DFT results

trigonal RbPtO6I (space group P312), +1.6% biaxial strain in the (11-20) plane | vdW-DF | total energy per atom referenced to zero strain: 1.570 meV atom⁻¹ | mean biaxial stress (tension positive): 1.193 GPa
2H-SnS2 (space group P-3m1), +2.25% shear strain between [0001] and [11-20] | DFT-LDA (remark: doubtful: it relaxed to a cell whose proportions differ from the given one's by over 8%) | total energy per atom referenced to zero strain: 0.571 meV atom⁻¹ | shear stress: 0.356 GPa
hexagonal TaInS2 (space group P-6m2), +2.4% uniaxial strain along [0001], other dimensions held | TPSS (remark: doubtful) | total energy per atom referenced to zero strain: 4.600 meV atom⁻¹
tetragonal Cs2GeCl5I (space group I4mm), +1.5% biaxial strain in the (110) plane, other dimensions held | DFT (PBEsol) | total energy per atom referenced to zero strain: 1.005 meV atom⁻¹ | mean biaxial stress (tension positive): 0.320 GPa
monteponite (cadmium(II) oxide), -2.25% biaxial strain in the (110) plane, other dimensions held | r2SCAN meta-GGA | total energy per atom referenced to zero strain: 14.51 meV atom⁻¹ | mean biaxial stress (tension positive): -8.379 GPa
tetragonal Ga2AlN3 (space group I-4m2), -1.6% uniaxial strain along [110] | r2SCAN meta-GGA | total energy per atom referenced to zero strain: 1.660 meV atom⁻¹ | axial stress under uniaxial loading (tensile positive): -2.806 GPa
monoclinic Ag2VPO6 (space group C2/m), +1% biaxial strain in the (010) plane | r2SCAN meta-GGA | total energy per atom referenced to zero strain: 0.986 meV atom⁻¹ | mean biaxial stress (tension positive): 1.264 GPa
SrTiO3 (space group P21/m), -3% uniaxial strain along [001] | DFT (PBEsol) | total energy per atom referenced to zero strain: 2.767 meV atom⁻¹ | axial stress under uniaxial loading (tensile positive): -1.779 GPa
tetragonal Ir3Ga2Al (space group P4/mmm), +1.5% biaxial strain in the (001) plane | DFT-LDA | total energy per atom referenced to zero strain: 7.063 meV atom⁻¹ | mean biaxial stress (tension positive): 5.256 GPa
GeSi10C (space group P3m1), -3% biaxial strain in the (0001) plane, other dimensions held | GFN1-xTB (tight binding) | total energy per atom referenced to zero strain: 28.31 meV atom⁻¹ | mean biaxial stress (tension positive): -7.579 GPa
orthorhombic GaAl7N8 (space group Cmmm), -1% biaxial strain in the (001) plane | r2SCAN meta-GGA | total energy per atom referenced to zero strain: 3.959 meV atom⁻¹ | mean biaxial stress (tension positive): -7.370 GPa
rhombohedral Se4O9 (space group R-3), -3% biaxial strain in the (0001) plane | MACE-MPA-0+D3(BJ) (machine-learned potential) | total energy per atom referenced to zero strain: 8.906 meV atom⁻¹ | mean biaxial stress (tension positive): -3.830 GPa
wurtzite MgSe (space group P63mc), -4.5% biaxial strain in the (10-10) plane | DFT (PBEsol) | total energy per atom referenced to zero strain: 19.68 meV atom⁻¹ | mean biaxial stress (tension positive): -2.615 GPa
tetragonal Mg2ZnN2 (space group I4/mmm), +2% uniaxial strain along [100] | TM | total energy per atom referenced to zero strain: 3.276 meV atom⁻¹ | axial stress under uniaxial loading (tensile positive): 4.623 GPa
cubic ScNiAs (space group F-43m), -1.5% biaxial strain in the (001) plane, other dimensions held | r2SCAN meta-GGA | total energy per atom referenced to zero strain: 7.551 meV atom⁻¹ | mean biaxial stress (tension positive): -4.870 GPa
dolomite CaMgC2O6 (space group R-3), +0.5% uniaxial strain along [0001] | DFT (PBEsol) | total energy per atom referenced to zero strain: 0.021 meV atom⁻¹ | axial stress under uniaxial loading (tensile positive): 0.417 GPa